Simulation summary

AlH2Cp adsorbed on Al-terminated D023-ZrAl3(110) / optB88-vdW//rev-vdW-DF2 (remark: the same calculation in rev-vdW-DF2 missed its lab check) / formation energy (against AlH2Cp(g)): -2.41 eV / energy of formation from Al(s), CH4(g) and H2(g): 4.00 eV
interstitial O near the interface of Al2O3 on 4H-SiC(0001), 0.4 Å into the amorphous Al2O3 from interface 2, the C face, (000-1), of 4H-SiC against Al2O3, bonded to 3 Si at charge +2, bonded to 2 Al + 1 C at charge -2, Fermi level at the VBM of 4H-SiC, against O2 molecules / HISS (remark: one site in one model; not checked against measurements) / formation energy (q = 0): -1.64 eV
Al3 Ru2 [I4/mmm, #139], substitutional Nb on the Ru site / r2SCAN (remark: not checked against measurements) / dissolution energy of Nb with elemental bulk Nb and Ru as reference states: 1.80 eV
amorphous oxide of In and Ga in the atomic ratio 2:1, O atom (bonded to 4 In; 3.64 Å from the defect) at interstitial H (charge -1; as H on metal; nearest metals In at 1.9 Å, In at 2.0 Å, In at 2.3 Å, Ga at 3.2 Å and In at 3.3 Å) / LAK on r²SCAN geometries (remark: such values missed their lab check; a learned potential made the glass; usually not the lowest form at this charge) / ¹⁷O quadrupole coupling constant (C_Q): -1.55 MHz
bare Ru(0001), surface Ru atom (bonded to H and 9 Ru; level with the adsorbate-free surface's top heavy atom) beside intact adsorbed 2,2,6,6-tetramethyl-3,5-heptanedione (enol), coverage 0.63 per nm² / r²SCAN+rVV10 / internuclear distance of the ruthenium-hydrogen bond: 2.02 Å / minimum Ru–Ru bond length: 2.56 Å / longest Ru–Ru bond: 2.74 Å
a-La2Hf2O7, reaction La-O + HF → La-F + H-O of one molecule with one La-O bond, one representative scissile bond (2.4 Å), attacked La centre bound to 7 O, leaving-group O bound to 1 Hf and 2 La at 100° and 106° to the scissile bond / PBE0-D3(BJ) on r²SCAN+rVV10 geometries (remark: the same calculation in r2SCAN+rVV10 missed its lab check on reaction energies; a learned potential made the glass; other bonds change too; the search is unsure in glasses with a metal; the molecule falls apart with no barrier; the attacked bond doesn't fully break) / reaction energy relative to the gas-phase molecule and the pristine glass (negative = exothermic): -1.23 eV
4H-SiC, defect pair of a C monovacancy and substitutional S on the C site, most favourable atomic arrangement for each defect charge / DD-r²SCAN (remark: not checked against measurements) / relaxation volume at charge +1, Fermi level at the top of the valence band: 7.5 Å^3 / relaxation volume in charge state +1 with the Fermi level at the conduction band minimum: 8.0 Å^3 / strain derivative of the defect formation energy, dE_f/dε, for biaxial tension in the (001) plane, q = +1, E_F at the VBM: -73 meV/% / strain derivative of the defect formation energy for uniaxial stress along [100] (tensile strain positive), charge state +1, E_F at the VBM, minimum over defect orientations: -147 meV/% / upper limit over orientations of the formation energy vs. tensile strain slope, uniaxial stress along [100], charge +1, Fermi energy at the valence band edge: 30 meV/%
near-interfacial O_i defect in an a-HfO2/a-InGa3Zn2O8 stack, depth 3.1 Å in amorphous HfO2 measured from interface 1, bonds to 1 Hf and 2 O in the +2 charge state and to 4 Hf in the -2 state, Fermi energy at the VBM of a-InGa3Zn2O8, referenced to molecular O2 / HISS (remark: one site in one model; includes a wider rearrangement of the stack; not converged with the cell's size; its depth differs with its charge; not checked against measurements) / formation energy (q = -1): 3.52 eV